Simulation summary

Calculations on an Al_B center in SrB2PtO6 (R-3, rhombohedral) (substitution level 1/8) with BLYP yield a calculated widest gap near the Fermi level of 1.821 eV and a calculated gap between filled and empty levels of 1.821 eV.

With DFT-HSE06, we obtain for the (100) surface of TaNb2Ru5 (Pbam) (5.4 Å film) a calculated band gap of 0.0 eV.

With DFT-r2SCAN, we obtain for a Fe_Ir center in intermetallic Mo2Ir3Rh3 (P-6m2, hexagonal) (substitution level 1/9) a substitution energy of 0.6 eV.

With MN15, we obtain for I (Cmcm, orthorhombic) a calculated widest gap near the Fermi level of 3.678 eV and a calculated gap between filled and empty levels of 3.678 eV. In the lab, I (phase not stated) shows a band gap of 1.3 eV (approximate).

With DFT-r2SCAN, we obtain for intermetallic FeZn3 (I4/mmm, tetragonal) (remark: doubtful) a volume of 13 Å³ per atom.

Calculations on BaSrB2F10 (Imm2, orthorhombic) with DFT-HSE06 yield a mean distance from Sr to its 13 nearest neighbours of 2.865 Å.

With PET-OMAD-S (machine-learned potential), we obtain for a Mo_W center (next to 1 C and 5 N) in NbW3CN3 (Cm, monoclinic) (substitution level 1/9) a substitution energy of -0.4 eV.

With r²SCAN+SOC, we obtain for Ta4Ir4Al7Pb (Fmm2) (close pair) (remark: doubtful: it includes the strain energy of another functional's geometry) an interaction energy of the pair (negative for attraction) of -0.213 eV.

Calculations on a (001) slab of FeNb2O6 (iron niobium oxide) (C2/m, monoclinic) (6.0 Å thick film) with DFT-HSE06 yield a calculated band gap of 3.0 eV. In the lab, bulk FeNb2O6 (columbite, Pbcn) shows an optical gap of 2.08 eV (Fe2+ to Nb5+ charge-transfer transition).

Calculations on a Sn_As center in Ba2MnAs2O8 (P-1, triclinic) (substitution level 1/4) with PBEsol+DMFT yield a largest lasting moment of a d shell in the paramagnet of 4.830 μB and a largest instantaneous moment of a d shell of 4.847 μB.

With r²SCAN+rVV10, we obtain for Pb substituting for W in WPt2 (Immm) (1 in 9) a substitution energy of 2.1 eV.

With DFT-HSE06, we obtain for a (11-20) slab of Ba2PdCuP2 (barium palladium copper phosphide) (P-6m2, hexagonal) (4.2 Å thick film) (remark: doubtful: it includes the strain energy of another functional's geometry) a surface energy of 0.7 J/m².

Calculations on a neutral Mn vacancy in Cu2MnGaSe4 (I-42m) (32-atom cell, from the pure elements) with DFT-PBEsol yield a formation energy of 1.6 eV.

With SCAN, we obtain for GaAlBAs3 (Imm2, orthorhombic) (remark: doubtful: it includes the strain energy of another functional's geometry) a formation energy of -0.2 eV per atom.

With BEEF-vdW, we obtain for a (100) film of V6Mo (about 9 Å thick ({332} on the underlying cubic axes), with Ti for the outermost V) a density of states within about 0.2 eV of the Fermi level of 1.631 states/eV per atom.

With r²SCAN+SOC, we obtain for the (100) surface of Pt4In (I4/m) (9.4 Å film) a calculated band gap of 0.0 eV.

Calculations on NiMo3Al2B4 (Cm) with DFT-PBEsol yield a formation energy of -0.4 eV per atom.

With SevenNet-0 (machine-learned potential), we obtain for intermetallic Zn3Al (R-3m, rhombohedral) a volume of 15 Å³ per atom.

Calculations on intermetallic La2Y2AlGa3 (P-4m2, tetragonal) with MGGAC yield a density of states within about 0.4 eV of the Fermi level of 0.387 states/eV per atom.

Calculations on intermetallic Ta5W3 (R32, rhombohedral) with MS-B86bl yield a volume of 17 Å³ per atom.

Calculations on a Cl_B center (site 1 of 3) in Ta3W3B4 (tantalum tungsten boride) (Cm, monoclinic) (substitution level 1/12) with DFT-PBEsol yield a density of states within about 0.4 eV of the Fermi level of 0.390 states/eV per atom.

Calculations on a N_O center in Ba2LaRuO6 (barium lanthanum ruthenium oxide) (R-3, rhombohedral) (substitution level 1/18) with r²SCAN+D3(BJ) (remark: not the ground state) yield a net spin moment of the cell of 6 μB and a largest spin moment on one atom of 1.807 μB.

Calculations on YGe (I41/amd) with DFT-r2SCAN yield a formation energy of -1.0 eV per atom.

Calculations on a Fe_Pd center in intermetallic PdIn (Pm-3m, cubic) (25% Fe doping) with PBEsol+DMFT yield a largest lasting moment of a d shell in the paramagnet of 1.880 μB and a largest instantaneous moment of a d shell of 2.312 μB.